Calculated properties

## zinc-blende silicon carbide, $\mathrm{Cd_{C}}$ defect
HSE06 results
remark: a further charge may be stable
most positive stable charge state: 4 e
lowest charge state that is stable: 0.00 e

## Au/α-Al$_{2}$O$_{3}$(0001) (single adatom, clean surface)
transition-state theory on r²SCAN+rVV10 results
remark: this method missed its lab check on barriers
jump rate per path along the easiest diffusion direction at 25 °C: 1.1e+08 s⁻¹
jump rate per path along the easiest diffusion direction at 100 °C: 7.7e+08 s⁻¹
jump rate per path along the easiest diffusion direction at 250 °C: 6.8e+09 s⁻¹
jump rate per path along the easiest diffusion direction at 400 °C: 2.3e+10 s⁻¹